Simulation summary

Sr16Ni15PdO48 [Cm] was studied in r2SCAN+U, where its volume equals 12 Å3/atom.